{"formula": "amorphous In-Zn oxide (In:Zn = 1:3)", "case": "H atom (neighbours Zn at 1.61 Å (which has 3 O), Zn at 1.66 Å (2 O); nearest O at 2.56 and 2.63 Å) at an O vacancy holding one H (charge 0; as H on metal; the missing O was bonded to 1 In and 3 Zn; nearest metals Zn at 1.6 Å, In at 2.1 Å, Zn at 2.1 Å, Zn at 2.1 Å and Zn at 3.1 Å)", "xc": "HSE06 on r²SCAN geometries", "remark": "not checked against measurements; a learned potential made the glass; it may ionize in a larger cell; this form is never the stable one in HSE06", "isotropic ¹H HFCC [MHz]": 151, "A_min(¹H) (hyperfine principal value of smallest magnitude) [MHz]": 148, "¹H A-tensor principal value (middle by absolute value) [MHz]": 150, "¹H HFCC (largest-magnitude principal component) [MHz]": 155}
{"formula": "amorphous In-Ga-Zn-O (In:Ga:Zn = 3:1:1)", "case": "H atom (neighbours Zn at 1.62 Å (which has 3 O), In at 2.00 Å (5 O); nearest O at 2.62 and 2.86 Å) at an O vacancy holding one H (charge 0; as H on metal; the missing O was bonded to 2 In and 2 Zn; nearest metals Zn at 1.8 Å, In at 2.1 Å, Zn at 2.5 Å, In at 2.5 Å and Zn at 3.7 Å)", "xc": "LAK on r²SCAN geometries", "remark": "not checked against measurements; a learned potential made the glass; it may ionize in a larger cell; this form is never the stable one in HSE06", "isotropic ¹H HFCC [MHz]": 24.6, "A_min(¹H) (hyperfine principal value of smallest magnitude) [MHz]": 22.4, "¹H A-tensor principal value (middle by absolute value) [MHz]": 22.9, "¹H HFCC (largest-magnitude principal component) [MHz]": 28.5}
{"formula": "amorphous In-Ga-Zn-O (In:Ga:Zn = 1:3:6)", "case": "H atom (neighbours Zn at 1.56 Å (which has 3 O), Zn at 1.75 Å (2 O); nearest O at 2.81 and 2.85 Å) at an O vacancy holding one H (charge 0; as H on metal; the missing O was bonded to 1 Ga and 3 Zn; nearest metals Zn at 1.5 Å, Zn at 1.9 Å, Zn at 2.3 Å, Ga at 2.5 Å and In at 3.6 Å)", "xc": "HSE06 on r²SCAN geometries", "remark": "not checked against measurements; a learned potential made the glass; it may ionize in a larger cell; this form is never the stable one in HSE06", "isotropic ¹H HFCC [MHz]": 56, "A_min(¹H) (hyperfine principal value of smallest magnitude) [MHz]": 51.3, "¹H A-tensor principal value (middle by absolute value) [MHz]": 51.9, "¹H HFCC (largest-magnitude principal component) [MHz]": 64.7}